Within r2SCAN, Sr4Au (Pm-3m) is found to have a colour CIELAB (L*) of 88, a colour CIELAB (a*) of -3, a colour CIELAB (b*) of 19 and a colour CIELAB (C*) of 20.

Ca$_2$RhCu intermetallic (Amm2) was studied in r2SCAN, where its colour CIELAB (L*) equals 78, its colour CIELAB (a*) equals 0.00, its colour CIELAB (b*) equals 5 and its colour CIELAB (C*) equals 5.